DFT results

crystal	space group	case	functional	remark	result
H₂HgNCl	Pmma	-	SCAN+rVV10	-	volume 15 Å³ per atom
Hf₃TiZn₄	Im3̄m	-	vdW-DF2	doubtful: it includes the strain energy of another functional's geometry	energy of formation -0.2 eV per atom
In2AlAs2Sb	P3m1	-	DFT-LDA	-	computed band gap 0.0 eV
NiAl₂	Pnnm	on the lattice of NiSi2	DFT (r2SCAN)	-	mean distance to the nearest neighbour 2.232 Å; mean distance from the Al site to its 6 nearest neighbours 2.467 Å
PdZn₂	P3̄m1	-	hybrid DFT (HSE06)	without LO-TO splitting	top optical phonon 196 cm⁻¹
InB₃N₄	Cm	-1% biaxial strain in the (001) plane	evGW@r2SCAN	-	computed band gap 1.7 eV
Al₄SiGe₃P₄	Cm	-	DFT (PBEsol)	-	energy of formation -0.3 eV per atom
In5PAs2Sb2	C2/m	-	DFT (PBEsol)	without LO-TO splitting	top optical phonon 227 cm⁻¹